compound	case	theory	Mo effective coordination number	average bond distance of Mo to its bonded neighbors [Å]	O effective coordination number	average bond distance of O to its bonded neighbors [Å]
(Sc, Mo):Hf0.5Zr0.5O2, antipolar orthorhombic Pbca, Sc/(all cations) = 12.5%, Mo/(all cations) = 6.25%	zero external stress, random alloy modelled by one Hf13Zr13Sc4Mo2O64 SQS	r2SCAN+rVV10	5.9	1.950	3.3	2.116